Computed values

crystal; case; functional; remark; result
freestanding (010)-oriented monoclinic Hf0.5Zr0.5O2 (P21/c) thin film with a thickness of 6 cation layers; Hf and Zr ordered on alternate planes, bare slab biaxially strained by -3%; r²SCAN+rVV10; not checked against measurements; "mean bond length of O bound to 2 cations (at the face with the lower vacuum level) 1.96 Å; mean Bader charge of O bound to 2 cations (at the face with the lower vacuum level) -1.23 e; mean bond length of O bound to 4 cations (at the face with the lower vacuum level) 2.20 Å; mean Bader charge of O bound to 4 cations (at the face with the lower vacuum level) -1.36 e"
antipolar o-HfO2 (211) film (Pbca, freestanding, 5 cation layers thick); orientation referred to a 10.0 Å × 5.2 Å × 5.0 Å cell, in-plane strain ε_xx = ε_yy = +3%, uncovered faces; r²SCAN+rVV10; not checked against measurements; "mean bond length of O bound to 2 cations (at the face with the higher vacuum level) 2.00 Å; mean Bader charge of O bound to 2 cations (at the face with the higher vacuum level) -1.26 e; mean bond length of O bound to 3 cations (at the face with the higher vacuum level) 2.18 Å; mean Bader charge of O bound to 3 cations (at the face with the higher vacuum level) -1.34 e; mean bond length of O bound to 4 cations (at the face with the higher vacuum level) 2.21 Å; mean Bader charge of O bound to 4 cations (at the face with the higher vacuum level) -1.34 e"